Computed values

Crystal & Symmetry & Theory & Result \\
\hline
triclinic C$_{12}$H$_{24}$Ba$_2$Cl$_2$N$_4$NiO$_{18}$ & P-1, no. 2 & r2SCAN+U+rVV10 & in-plane hole effective mass 13 m_e; valence-band density-of-states effective mass 7.9 m_e; effective density of states in the valence band at 300 K 5.6e+20 per cm³; separation of the two highest valence bands in the VBM spin channel 0.41 eV; energy separation between the spin-up and spin-down valence-band maxima 0.48 eV \\
monoclinic tin(II) monofluorophosphate & P2$_1$/c, no. 14 & r2SCAN+rVV10 & elastic stiffness constant C$_{46}$ 1.7 GPa \\
HgGa2SeS3 & P1 & r2SCAN shifted to the HSE06 gap & computed energy difference ΔE (absorption onset minus band gap) 0.08 eV; photon energy hν at the 10 per micron onset of direct absorption 3.35 eV; absorption coefficient at 589 nm from direct transitions 0.00 per μm; theoretical maximum power conversion efficiency of a 0.5 μm thick solar cell from direct absorption 13.0 % \\
V3Mn3Si2 & R32 & r2SCAN & volume 12.0 Å³ per atom \\
Ti4Zn3Sn & Pmma & r2SCAN & shortest Ti–Ti bond length 2.72 angstrom; minimum Ti–Zn interatomic distance 2.81 angstrom; shortest Zn–Zn bond length 2.81 angstrom; minimum Zn–Sn interatomic distance 2.87 angstrom \\
monoclinic RhGeSe$_4$ & C2/m, no. 12 & r2SCAN+rVV10 & Bader volume averaged over Rh sites 15.3 Å3; Bader volume averaged over Ge sites 13.6 Å3; Bader volume averaged over Se sites 23.6 Å3 \\
Ag3VSeS3 & R3m & r2SCAN+rVV10 shifted to the HSE06 gap & index of refraction at 589 nm for light polarized perpendicular to the c-axis 3.04; refractive index for 589 nm light polarised parallel to the c-axis 3.09 \\
rhombohedral Mn$_3$NdBa$_4$O$_{12}$ & R-3m, no. 166 & r2SCAN+U & barium 5p occupation number per atom 5.9; barycentre of the filled part of the Ba 5p band referenced to the Fermi energy -10.78 eV; neodymium 5d occupation number per atom 1.4; barycentre of the filled part of the Nd 5d band referenced to the Fermi energy -2.63 eV; manganese 3d occupation number per atom 4.8; barycentre of the filled part of the Mn 3d band referenced to the Fermi energy -3.47 eV \\
monoclinic NH$_4$VO(PO$_4$)·H$_2$O & P2$_1$, no. 4 & r2SCAN+U+rVV10 & magnitude of the V quadrupole coupling constant 8.16 MHz; highest-frequency V NQR line 1.73 MHz; phosphorus electric field gradient (V$_{zz}$) -4.05 ×10²¹ V/m²; EFG asymmetry parameter η at the P site 0.81 \\
cubic BiAuTi$_6$ & Pm-3, no. 200 & r2SCAN & bare plasma frequency ω$_{pl}$ 2.21 eV; Fermi-surface rms average of v$_F$ 2.17 ×10⁵ m/s; ρ$_0$ × λ 22.7 ×10⁻¹⁶ Ω m² \\
trigonal Ir$_2$CoSc$_3$ & P-3m1, no. 164 & r2SCAN & ρλ along the worst axis 26.6 ×10⁻¹⁶ Ω m² \\
monoclinic IrNi$_3$Mo$_6$N$_2$ & P2$_1$, no. 4 & r2SCAN & molybdenum 4d occupation number per atom 5.0; barycentre of the filled part of the Mo 4d band referenced to the Fermi energy -3.06 eV; nickel 3d occupation number per atom 8.8; barycentre of the filled part of the Ni 3d band referenced to the Fermi energy -1.95 eV; iridium 5d occupation number per atom 7.9; barycentre of the filled part of the Ir 5d band referenced to the Fermi energy -3.49 eV \\
tetragonal Bi$_2$OSe$_2$ & P4/nmm, no. 129 & GW (G0W0 from r2SCAN) & computed band gap 1.22 eV \\
tetragonal Ni$_3$FeCa$_2$As$_4$ & P-4m2, no. 115 & r2SCAN & iron 3d occupation number per atom 6.7; barycentre of the filled part of the Fe 3d band referenced to the Fermi energy -2.99 eV; nickel 3d occupation number per atom 8.9; barycentre of the filled part of the Ni 3d band referenced to the Fermi energy -2.02 eV; arsenic 4s occupation number per atom 1.7; barycentre of the filled part of the As 4s band referenced to the Fermi energy -11.70 eV \\
Chevrel phase Mo$_6$InSe$_8$ & - & r2SCAN & imaginary part of the dielectric constant due to interband transitions at 0.5 eV 25; imaginary part of the dielectric constant due to interband transitions at 0.75 eV 14; imaginary part of the dielectric constant due to interband transitions at 1 eV 6.3; imaginary part of the dielectric constant due to interband transitions at 1.25 eV 4.6; imaginary part of the dielectric constant due to interband transitions at 1.5 eV 3.9; imaginary part of the dielectric constant due to interband transitions at 2 eV 11 \\
Li2SrZrCl8 & P-1 & r2SCAN+rVV10 shifted to the HSE06 gap & photon energy hν at the 1 per micron onset of direct absorption 4.65 eV; computed energy difference ΔE (absorption onset minus band gap) 0.24 eV; photon energy hν at the 10 per micron onset of direct absorption 5.00 eV; absorption coefficient at 589 nm from direct transitions 0.00 per μm; theoretical maximum power conversion efficiency of a 0.5 μm thick solar cell from direct absorption 0.0 % \\